wurtzite gallium nitride [#186], fluorine dopant on a nitrogen site (F_N), spin magnetic moments of 0 and 1 μB in charge states +2 and +1, respectively by DFT (r2SCAN) (remark: one charge is never the lowest (negative U); one vibration describes it poorly; from an extrapolated curve; such values missed their lab check) → Huang–Rhys factor S for relaxation in charge state +1 from the geometry of charge state +2 30
diamond cubic silicon [#227], beryllium at an interstitial site (Beᵢ), spin magnetic moments of 0 and 1 μB in charge states +2 and +1, respectively by DFT (r2SCAN) (remark: one vibration describes it poorly; such values missed their lab check) → Huang–Rhys factor S for relaxation in charge state +2 from the geometry of charge state +1 3.8, effective harmonic phonon energy of the q = +2 potential energy curve in the +2/+1 configuration coordinate diagram 28 meV, Huang–Rhys factor S for relaxation in charge state +1 from the geometry of charge state +2 0.30, effective harmonic phonon energy of the q = +1 potential energy curve in the +2/+1 configuration coordinate diagram 19 meV
zircon-type hafnium silicate, hydrogen at an interstitial site (Hᵢ), spin magnetic moments of 0 and 1 μB in charge states +1 and 0, respectively by hybrid DFT (HSE06) (remark: one charge is never the lowest (negative U); one vibration describes it poorly; from an extrapolated curve; such values missed their lab check) → Huang–Rhys factor S for relaxation in charge state 0 from the geometry of charge state +1 74
monoclinic hafnia [#14], ruthenium dopant on a hafnium site (Ru_Hf), spin magnetic moments of 0 and 1 μB in charge states -2 and -3, respectively by DFT (r2SCAN) (remark: a lower electronic state was found; one charge is never the lowest (negative U); one vibration describes it poorly; from an extrapolated curve; such values missed their lab check) → Huang–Rhys factor S for relaxation in charge state -3 from the geometry of charge state -2 74
monoclinic InGaZnO₄ (IGZO) [#10], fluorine at an interstitial site (Fᵢ), no cation disorder, net spin moment per supercell 1 μB in charge state 0 and 0 μB in charge state -1 by DD-r²SCAN (remark: one vibration describes it poorly; such values missed their lab check) → Huang–Rhys factor S for relaxation in charge state 0 from the geometry of charge state -1 47, effective harmonic phonon energy of the q = 0 potential energy curve in the 0/-1 configuration coordinate diagram 21 meV, Huang–Rhys factor S for relaxation in charge state -1 from the geometry of charge state 0 66, effective harmonic phonon energy of the q = -1 potential energy curve in the 0/-1 configuration coordinate diagram 27 meV
beta-silicon nitride, carbon at an interstitial site (Cᵢ), M_tot = 1 μ_B at q = +1, M_tot = 2 μ_B at q = 0, metastable state at q = +1 by HISS (remark: one vibration describes it poorly; from an extrapolated curve; such values missed their lab check) → Huang–Rhys factor S for relaxation in charge state +1 from the geometry of charge state 0 21
α-quartz silica, antimony dopant on a silicon site (Sb_Si), spin magnetic moments of 0 and 1 μB in charge states +1 and 0, respectively by DD-r²SCAN (remark: one vibration describes it poorly; such values missed their lab check) → Huang–Rhys factor S for relaxation in charge state +1 from the geometry of charge state 0 89, effective harmonic phonon energy of the q = +1 potential energy curve in the +1/0 configuration coordinate diagram 23 meV, Huang–Rhys factor S for relaxation in charge state 0 from the geometry of charge state +1 61, effective harmonic phonon energy of the q = 0 potential energy curve in the +1/0 configuration coordinate diagram 29 meV, PL band width W(0 K) for hole capture by the 0 state 0.66 eV
corundum (aluminum oxide), iridium dopant on an aluminum site (Ir_Al), spin magnetic moments of 2 and 1 μB in charge states -2 and -3, respectively by HISS (remark: one charge is never the lowest (negative U); the spin is unsure; a lower electronic state was found; one vibration describes it poorly; such values missed their lab check) → Huang–Rhys factor S for relaxation in charge state -2 from the geometry of charge state -3 100, effective harmonic phonon energy of the q = -2 potential energy curve in the -2/-3 configuration coordinate diagram 23 meV, Huang–Rhys factor S for relaxation in charge state -3 from the geometry of charge state -2 85, effective harmonic phonon energy of the q = -3 potential energy curve in the -2/-3 configuration coordinate diagram 32 meV, PL band width W(0 K) for hole capture by the -3 state 0.58 eV